DFT results

- BeZnS2 (I-42d): r2SCAN, under hydrostatic pressure bulk modulus under hydrostatic pressure 87 GPa